Computed values

Task: estimate the DFT (PBE) result for ZrTiGe2 in Pmn21.
Answer: electronic density of states near the Fermi level (within about 0.4 eV) 0.410 states/eV per atom

Task: estimate the r2SCAN+D3(BJ) result for Ga₃PAsSb in P3m1.
Answer: electronic density of states near the Fermi level (within about 0.4 eV) 0.027 states/eV per atom